{"compound": "perovskite SrTaNO2", "system": "ε_biax = +1.5% in the (100) plane", "experimental value": "unstrained SrTaNO2 (perovskite, I4/mcm): optical gap = 2.1 eV (powder, from absorption onset wavelength, diffuse reflectance)", "method": "HSE06+D3(BJ)", "calculated smallest direct gap [eV]": 2.078}
{"compound": "Th2CeO6", "space_group": "Immm, #71", "system": "ε_[001] = +1.6%, uniaxial", "method": "DFT-PBEsol", "remark": "doubtful", "electron effective mass [electron masses]": 8.98}
{"compound": "Hf3WO8", "space_group": "Cmmm, #65", "system": "ε_biax = -0.5% in the (001) plane", "method": "DFT-PBE", "remark": "doubtful", "density of states within about 0.4 eV of the Fermi level [states/eV per atom]": 0.525}
{"compound": "Fe2CoPd", "space_group": "P4/mmm, #123", "method": "EAM (force field)", "volume [Å³ per atom]": 12.5}
{"compound": "SnSiGe2", "space_group": "P63mc, #186", "system": "ε_biax = -0.8% in the (0001) plane", "method": "DFT-PBEsol", "strain normal to the (0001) plane [%]": 0.326}
{"compound": "MoSiC2", "space_group": "P-4m2, #115", "system": "ε_biax = +2% in the (001) plane", "method": "DFT (r2SCAN)", "remark": "doubtful", "energy relative to the unstrained cell [meV/atom]": 8.520}
{"compound": "WO3", "space_group": "Cmcm, #63", "system": "ε_biax = +1.6% in the (010) plane", "method": "DFT-PBE", "longest distance from O to its first shell of neighbours [Å]": 1.934, "strain normal to the (010) plane [%]": -1.477}
{"compound": "LiCaCrF6", "space_group": "P-31c", "system": "+6.75% shear strain between [1-100] and [0001]", "method": "PBEsol+U", "magnetic moment [μB per atom]": 0.33}